diffusion of carbon in bulk rhodium | DFT-r2SCAN (remark: this method missed its lab check) | migration barrier of the interstitial C: 1.61 eV